Simulation summary

According to r2SCAN+U, AlCrO₆V₂ (R3) has a magnitude of the Cr quadrupole coupling constant of 1.04 MHz and a max. NQR freq. (Cr) of 0.522 MHz.